intermetallic InSnCu$_{2}$ (space group No. 164), P-3m1 order with 75% unlike pairs by LDA => ΔH$_{f}$ -0.03 eV/atom
intermetallic W$_{2}$CoPtNi$_{2}$ (space group No. 99) by PBEsol => ΔH$_{f}$ 0.00 eV/atom